First-principles data

## capacitor at V = 0 (film: wurtzite Al0.86Sc0.14N (0001), both electrodes: NbN (111) with Nb termination), single-domain film of 8 cation layers, zigzag-chain ordering of the minority cation, abrupt interfaces, rocksalt NbN coherently strained to the film
r2SCAN+rVV10 results
remark: not checked against measurements
fraction of the bulk out-of-plane polarization retained at the center of the film: 103 %

## gaseous SePh2, name: diphenylselenium
ωB97X-D3(BJ) results
charge on the Se atom from Hirshfeld population analysis (HPA): 0.04 e
Hirshfeld charge on each phenyl ligand: -0.02 e

## OH-terminated m-ZrO2(-111) (4.5 bridging OH nm⁻²), surface O atom (bonded to 3 Zr, and to B of the adsorbate; 0.8 Å below the adsorbate-free surface's top heavy atom) beside intact adsorbed BCl3, at a coverage of 0.75/nm²
HSE06 ΔSCF on r2SCAN+rVV10 geometries results
remark: its lab check passed, but had no case like this; a bond of the surface opens
BE(O 1s) relative to E_vac of the surface prior to adsorption (single-line experimental calibration): 536.35 eV
binding energy offset of the oxygen 1s photoemission peak from the substrate's own peak: 1.71 eV

## layered hexagonal GaN co-doped with 16.7 cat% Ca and 16.7 cat% Hf, held flat, film constrained in plane to the (0001) net of the wurtzite phase, equibiaxial strain +2%, alloy modeled by one Ga32Ca8Hf8N48 SQS
GGA-PBEsol results
remark: not checked against measurements
lattice parameter a: 3.416 angstrom
cell length c: 4.810 angstrom

## bare (0001) surface of α-Al2O3, O atom (in Cl2OW; bonded to W) of reacted WOCl4 (split into Cl2OW (on Al and O) and 2 × Cl (on Al)), at a coverage of 0.73/nm²
r2SCAN on r2SCAN+rVV10 geometries results
remark: other products may be lower
ground-state Bader charge of O: -0.76 e

## non-crystalline Ga-Zn oxide of metal composition Ga:Zn = 1:1, Ga atom (neighbours O at 1.83, 1.83, 1.84 and 1.85 Å; nearest metal Ga at 3.02 Å), defect-free, melt-quenched sample 5
r2SCAN ΔSCF results
remark: not checked against measurements; a learned potential made the glass
Ga 2p XPS binding energy shift vs. the mean over Ga atoms in the defect-free film: -0.26 eV

## the reaction MoO2Br2* → MoOBr2* + O* on Si-terminated tetragonal MoSi2(112) precovered with 19.4 Mo per nm², 1.24 nm² cell
RPBE//rev-vdW-DF2 results
remark: the barrier may be far too high, as the path may not begin at the reactant's lowest pose
energy of the activated complex relative to the reactant in the gas phase: -4.61 eV

## Ti2AlC in P63/mmc, Na on Ti's site
PBEsol on r2SCAN geometries results
remark: not checked against measurements; a structure wasn't relaxed in its final electronic state
defect formation energy of dissolved Na, chemical potentials fixed by bulk Na and bulk Ti: 4.71 eV

## wurtzite zinc monoxide, Ir atom occupying a Zn lattice site, charge +1, spin 1, about Cs symmetry, nucleus: O with 3 Zn at 1.96 to 1.99 Å and 1 Ir at 2.14 Å, 2.14 Å from the atom with the most spin
HSE results
spin-up minus spin-down p occupation in the atom's PAW sphere: 0.147 electrons

## third transition state in the aqueous cleavage of the Ge-Ge bond of Ge(OH)F2-GeH3 (a cluster model of germanium) by OH⁻, 3 further explicit waters, etchant at 1 mol/L, associative path; at this point: H transfer
B3LYP-D4/C-PCM results
germanium–germanium separation along the bond to the leaving group: 4.181 angstrom
imaginary frequency magnitude: 1158 cm⁻¹

## aqueous oxidation of the Si-Si bond of Si(OH)3-SiH2CH3 (a cluster model of carbon-doped silicon) by peracetic acid, explicit solvation by 3 extra waters, 1 molar etchant, oxidation in more than one elementary step
r2SCAN-D4/SMD//B3LYP-D4 results
remark: this method missed its lab check; the change with temperature is unreliable
per-bond log10 TST rate (rate in s⁻¹) for 1 M etchant at T = 80 °C: 1.8

## otherwise H-covered diamond(110), reaction Br* + H* → HBr(g) (recombinative desorption) at two bonded surface atoms (C-Br and C-H), 1.07 nm² cell
ωB97M-V//r2SCAN+rVV10 results
remark: r2SCAN+rVV10 missed its lab check on barriers; a higher saddle may lie on the way; a lower path may exist; the products lie above the transition state; the saddle covers only part of the step; the saddle may be that of another motion; the surface rearranged as it relaxed
energy barrier: 2.26 eV
overall reaction barrier, maximum energy rise from any state to a subsequent state, including product desorption: 2.71 eV

## CH3 adsorbed on Al/Sc-terminated Al3Sc(111) precovered with 2.5 (MeCp) per nm², slab cell with a surface area of 2.03 nm²
optB88-vdW//rev-vdW-DF2 results
remark: the same calculation in rev-vdW-DF2 missed its lab check on clean surfaces; the surface itself rearranges; may include a further rebuilding of the surface; the clean surface's cell may differ in width
change in adsorption energy relative to the clean surface (positive = weaker binding): 0.23 eV

## formation of C2H5* and I* from CH3CH2I* on the Ir(111) slab with Cp preadsorbed at a surface density of 1.9 nm⁻², slab cell with a surface area of 1.61 nm²
harmonic transition-state theory on RPBE//rev-vdW-DF2 results
remark: the layer has a lower arrangement that the search missed; any barrier to entering the layer is left out; further bonds break past the saddle
log10 of the unblocked reaction probability per gas-surface encounter at 300 °C (no blocking by the layer): -8.6

## non-crystalline In-Zn oxide of metal composition In:Zn = 5:1, O atom (bonded to 3 In and 1 Zn; 2.96 Å from the defect) at an O vacancy (charge +2; the missing O was bonded to 3 In and 1 Zn; nearest metals Zn at 1.3 Å, In at 2.3 Å, In at 2.4 Å, In at 2.9 Å and Zn at 3.2 Å)
LAK on r2SCAN geometries results
remark: such values missed their lab check; a learned potential made the glass; includes a lasting rearrangement of the glass
¹⁷O QCC (C_Q): 4.32 MHz

## V_O near the a-ZrO2/a-Al2O3 interface, 5.4 Å into the amorphous ZrO2 from interface 1, total charge 0, reaction: the O vacancy + H2 → 2 H on its cations
RPBE results
remark: one path at one site in one model; the H2 is bound to the site; not checked against measurements
EFS − E(site⁰) − E(H2, gas): -1.02 eV

## zinc-blende gallium monoarsenide in F-43m, No. 216, complex formed by a Zn atom occupying a Ga lattice site and a Ga-site vacancy, μ_tot(q = 0) = 2 μB, μ_tot(q = -1) = 1 μB
DD-r2SCAN results
remark: the same atoms are lower as another defect; it has rearranged away from the named sites
(1−/0) charge transition level above the VBM: 0.46 eV
(1−/0) charge transition level below the CBM: 0.89 eV

## bare AlN(10-10), ordered monolayer of the carboxylic acid C13H10O2 (R-COOH → RCOO* + H*, R = biphenyl-4-yl, H* on a surface anion), 4.32 molecules per nm², 2 per cell
optB88-vdW on rev-vdW-DF2 geometries results
remark: this kind of calculation missed its lab check; such changes were mostly too negative
work function shift ΔΦ on coating (vacuum-level step, excluding band bending): -1.41 eV

## α-cristobalite SiO2(101) with 4.9 single silanols per nm², C atom (in C10H15Sr; bonded to 3 C and Sr; one of 5 alike) of reacted Sr(C5Me5)2 (split into C10H15Sr (on O) and C10H16 (with H from the slab, with no bond to the surface)), coverage 0.61 per nm²
r2SCAN+rVV10 results
remark: other products may be lower
shortest C-C bond distance: 1.42 angstrom
maximum C–C bond length: 1.50 angstrom
carbon–strontium bond length: 2.76 angstrom
height h above the top non-H atom of the adsorbate-free slab: 2.9 angstrom

## amorphous In-Ga-Zn oxide (In:Ga:Zn = 1:3:2), O atom (of a hydroxyl; neighbours Ga at 2.02 Å (which has 3 O), Zn at 2.03 Å (5 O), Ga at 2.12 Å (5 O); H at 0.997 Å; 1.0 Å from the defect) at interstitial H (charge -1; as a hydroxyl; nearest metals Ga at 2.5 Å, Zn at 2.5 Å, Zn at 2.6 Å, Ga at 2.7 Å and In at 2.9 Å)
r²SCAN results
remark: not checked against measurements; a learned potential made the glass; metals trap two of the electrons, and in HSE06 such forms are almost never as stable as charge +1; includes a lasting rearrangement of the glass; without the cell's charged background, about 0.2 eV higher per unit of positive charge; with the core hole its sign may differ
initial-state O 1s core-level binding energy shift relative to the O average in the defect-free film: 0.09 eV
initial-state chemical shift of the O 1s XPS binding energy from the same atom's defect-free value: 0.07 eV

## amorphous In2O3 (a-In2O3), In atom (bonded to 6 O; 2.65 Å from the defect) at interstitial H (charge +1; as a hydroxyl; nearest metals In at 2.5 Å, In at 2.6 Å, In at 2.6 Å, In at 3.0 Å and In at 3.4 Å)
r²SCAN results
remark: such values missed their lab check, which had only other elements; a learned potential made the glass
¹¹⁵In quadrupolar coupling constant C_Q: -119 MHz
asymmetry parameter of the nuclear quadrupole interaction: 0.78

## β-Si3N4(0001) with 6.0 NH2 and 6.0 NH per nm², band of the rock of CH3 bonded to N (mixed with the antisymmetric deformation of CH3 bonded to N; the highest in wavenumber of 3 such; one mode per cell) at the reacting site after the step N-Hf(NH2)(NMe2)2* + NH3 → N-Hf(NH2)2(NMe2)* + HNMe2 (earlier: Hf(NMe2)4 binds at N-H and loses NMe2 as HNMe2, then NH3 replaces the grafted group's NMe2 with NH2, releasing HNMe2), 1.5 nm² cell
GGA-PBEsol results
remark: such values missed their lab check in r2SCAN+rVV10; another conformer than in r2SCAN+rVV10; the product may have lower forms
harmonic wavenumber: 1222 cm⁻¹

## amorphous In-Ga-Zn oxide (In:Ga:Zn = 4:1:1), O atom (neighbours Zn at 2.02 Å (which has 4 O), In at 2.08 Å (5 O), In at 2.09 Å (6 O); 2.38 Å from the defect) at interstitial H (charge -1; as H on metal; nearest metals In at 1.8 Å, Zn at 2.0 Å, In at 2.6 Å, Ga at 3.0 Å and Ga at 3.2 Å)
r2SCAN ΔSCF results
remark: not checked against measurements; a learned potential made the glass; usually not the lowest form at this charge; without the cell's charged background, about 0.2 eV higher per unit of positive charge
O 1s XPS binding energy shift vs. the mean over O atoms in the defect-free film: -0.73 eV

## MoH(O)2Cl + AlH3 → MoH2(O)2 + AlH2Cl (gas-phase ligand exchange)
ωB97M-V//ωB97X-D3(BJ) results
remark: not checked against measurements; one step's saddle wasn't found in DFT
H(TS) − ΣH(isolated starting reactants) at 298 K for step 1 of 2 on the singlet path: -90.5 kJ/mol

## monolayer TaOFCl of NbOI2 type, F-top and Cl-bottom, polar input structure, geometry optimized
DFT-LDA results
remark: not checked against measurements; it has no polar well
lattice constant along the metal-oxygen chain axis: 3.808 angstrom
lattice constant along the direction of the halogen bridges: 6.217 angstrom
out-of-plane distance Δz between the two surface atomic planes: 3.48 angstrom
metal-metal distance alternation across the halogen bridges, long minus short: 0.647 angstrom
V(top vacuum) − V(bottom vacuum): -1.136 V

## gaseous Pd(PF3)2, name: bis(trifluorophosphine)palladium
binary-encounter-Bethe (BEB) theory on G0W0 levels//ωB97X-D3(BJ) results
remark: not checked against measurements
total electron-impact ionization cross section at the peak: 18.4 Å²
peak position of the electron-impact ionization cross section: 100 eV

## Nb substituting for one Rh atom at a depth of 0.2 Å in Al/Rh-terminated RhAl(110)
rev-vdW-DF2 results
Nb height above the topmost atoms of the clean surface: 0.18 angstrom
Δr(Nb) relative to the lattice site: 0.37 angstrom
Nb–Al nearest-neighbour distance: 2.70 angstrom
Nb–Rh nearest-neighbour distance: 2.92 angstrom
atoms-in-molecules (AIM) charge of niobium: 0.10 e
maximum atomic displacement d_max in the host: 0.14 angstrom

## TiN(111), with a full layer of NH in the places of the next N, surface N atom (bonded to H and 3 Ti, and to Ti of the adsorbate; level with the adsorbate-free surface's top heavy atom; one of 2 alike) beside the adsorbed product of the step N-Ti(NEtMe)3* + NH3 → N-Ti(NH2)(NEtMe)2* + HNEtMe (earlier: Ti(NEtMe)4 binds at N-H and loses NEtMe as HNEtMe), coverage 1.08 per nm²
PBEsol ΔSCF on r2SCAN+rVV10 geometries results
remark: its lab check passed, but had no case like this; an idealized termination; the product may have lower forms
N 1s core-level binding energy relative to EF (calibrated against one experimental peak): 396.84 eV
binding energy offset of the nitrogen 1s photoemission peak from the substrate's own peak: -0.59 eV

## gaseous VCl3I
ωB97X-D3(BJ) results
μ_tot: 0.56 D

## tungsten silicide in I4/mmm, No. 139, Sc diffusion by exchange with a vacancy, W sublattice, paired with V_W, rich limits at the elemental references or the onset of spontaneous vacancy formation, other compounds not considered
PBEsol on r2SCAN geometries results
remark: the same calculation in r2SCAN missed its lab check; may not be converged with the cell's size; an upper bound; diffusion in real samples may be far faster
diffusion activation energy at the equilibrium vacancy concentration under W-rich conditions: 9.76 eV
diffusion activation energy at the equilibrium vacancy concentration under Si-rich conditions: 8.42 eV

## PF2O(ads) → PFO(ads) + F(ads) on the Rh(100) surface
r2SCAN+rVV10//rev-vdW-DF2 results
remark: the same calculation in rev-vdW-DF2 missed its lab check
forward activation barrier from the adsorbed reactant: 0.97 eV

## the aqueous equilibrium [Mn(C2O4)(H2O)4] + C2O4²⁻ ⇌ [Mn(C2O4)2(H2O)2]²⁻ + 2 H2O, ligand, in any protonation state: oxalate
ωB97M-V/C-PCM//B3LYP-D4 with no outer waters results
remark: the same calculation in ωB97M-V/SMD missed its lab check
log stability constant (log₁₀ K) at 25 °C: 12.7